Compound & Symmetry & Functional & Result \\
\hline
MgRuPtGa & Pmmm & r²SCAN & CIE L* 77; CIELAB a* -3; b* 0.00; chroma C* 3 \\
CoGa₃Mg₂ & Cmcm & r²SCAN & ρλ along the worst axis 31.2 ×10⁻¹⁶ Ω m² \\
Ba₂GeZn & P2₁/m & r²SCAN & ε2 at 0.5 eV excluding the intraband (Drude) term 21; ε2 at 0.75 eV excluding the intraband (Drude) term 16; ε2 at 1 eV excluding the intraband (Drude) term 15; ε2 at 1.25 eV excluding the intraband (Drude) term 19; ε2 at 1.5 eV excluding the intraband (Drude) term 17; ε2 at 2 eV excluding the intraband (Drude) term 12 \\
P₂Pd₅Y & Immm & r²SCAN & elastic stiffness C44 1.0 GPa; elastic stiffness C55 49.2 GPa; elastic stiffness C66 50.1 GPa \\